DFT results

Within PET-OMat-S (machine-learned potential), hexagonal Hf$_{3}$IrAu$_{2}$Al$_{3}$ (No. 189) (at 12 GPa) is found to have a mean atomic volume of 16.8 Å³ per atom.
Within rVV10, rhombohedral SnSc$_{6}$Te$_{10}$ (No. 166) (+1.5% biaxial strain in the (0001) plane) is found to have a mean atomic volume of 31.7 Å³ per atom.
Within MACE-MPA-0 (machine-learned potential), orthorhombic VRuCrPt (No. 47) is found to have a mean atomic volume of 13.8 Å³ per atom.
Within DFT-HSE06, CdSeO4 (Cmcm) is found to have a mean atomic volume of 14.7 Å³ per atom.